dissociative attachment of a free electron to an isolated AuCl molecule to form Au⁻ and Cl by CCSD(T)//ωB97X-D3(BJ) (remark: not checked against measurements) -> thermochemical onset at 0 K 0.60 eV
dissociative electron ionisation of an isolated ReOCl molecule giving neutral ReCl, O⁺ and 2 outgoing electrons by PBE0-D3(BJ)//ωB97X-D3(BJ) (remark: not checked against measurements; a ground state's spin is unsure) -> thermochemical onset at 0 K 20.40 eV
gas-phase ion-pair formation e⁻ + TeH(vinyl) → TeH⁻ + C2H3⁺ + e⁻ by CCSD(T)//ωB97X-D3(BJ) (remark: not checked against measurements) -> thermochemical onset at 0 K 9.18 eV
dissociative electron ionisation of an isolated Co(O)H$_{2}$ molecule giving neutral Co(O)H, H⁺ and 2 outgoing electrons by PBE0-D3(BJ)//ωB97X-D3(BJ) (remark: not checked against measurements; the double hybrid and the other functionals disagree; a species has a lower, rearranged form; the neutral has a lower form) -> thermochemical onset at 0 K 14.88 eV
dissociative attachment process e + NiF(OH) → F⁻ + Ni(OH) in the gas phase by CCSD(T)//ωB97X-D3(BJ) (remark: not checked against measurements; spin-contaminated) -> thermochemical onset at 0 K 1.91 eV
gas-phase dissociative ionization e⁻ + AlMe2(OEt) → AlMe(OEt)⁺ + CH3 + 2 e⁻ by r²SCAN-D4//ωB97X-D3(BJ) (remark: not checked against measurements) -> thermochemical onset at 0 K 9.69 eV
the gas-phase dissociative ionization e⁻ + GeHF → GeF⁺ + H + 2 e⁻ by PBE0-D3(BJ)//ωB97X-D3(BJ) (remark: not checked against measurements) -> thermochemical onset at 0 K 10.28 eV
the gas-phase dissociative electron attachment e⁻ + C4H2 → CHCCC⁻ + H, parent molecule: butadiyne by B2GP-PLYP-D3(BJ)//ωB97X-D3(BJ) (remark: not checked against measurements) -> thermochemical onset at 0 K 2.09 eV
gas-phase dissociative electron attachment e⁻ + Ni(MeCp)(OH) → Ni(MeCp)⁻ + OH by ωB97M-V//ωB97X-D3(BJ) (remark: not checked against measurements; a ground state's spin is unsure) -> thermochemical onset at 0 K 3.41 eV
gas-phase dissociative ionization e⁻ + GeMe3(NSi2H6) → GeMe2(NSi2H6)⁺ + CH3 + 2 e⁻ by PBE0-D3(BJ)//ωB97X-D3(BJ) (remark: not checked against measurements) -> thermochemical onset at 0 K 9.42 eV
gas-phase dissociative electron attachment e⁻ + Sn(OH)(dmap) → Sn(dmap)⁻ (rearranged) + OH, dmap: 1-dimethylamino-2-propoxo by ωB97M-V//ωB97X-D3(BJ) (remark: not checked against measurements) -> thermochemical onset at 0 K 3.89 eV
the gas-phase dissociative ionization e⁻ + SnCl(OEt) → Sn(OEt)⁺ + Cl + 2 e⁻ by ωB97M-V//ωB97X-D3(BJ) (remark: not checked against measurements) -> thermochemical onset at 0 K 10.54 eV
gas-phase dissociative electron attachment e⁻ + Al(iPr) → Al⁻ + iPr by CCSD(T)//ωB97X-D3(BJ) (remark: not checked against measurements) -> thermochemical onset at 0 K 2.16 eV
dissociative electron ionisation of an isolated TiF$_{3}$Cl molecule giving neutral TiF$_{3}$, Cl⁺ and 2 outgoing electrons by CCSD(T)//ωB97X-D3(BJ) (remark: not checked against measurements; some of this molecule's thresholds have a large triples correction) -> thermochemical onset at 0 K 16.97 eV
the gas-phase dissociative ionization e⁻ + InClI2 → InClI + I⁺ + 2 e⁻ by B2GP-PLYP-D3(BJ)//ωB97X-D3(BJ) (remark: not checked against measurements) -> thermochemical onset at 0 K 12.86 eV
dissociative attachment process e + TaS$_{2}$ → S⁻ + TaS in the gas phase by ωB97M-V//ωB97X-D3(BJ) (remark: not checked against measurements; a ground state's spin is unsure) -> thermochemical onset at 0 K 2.94 eV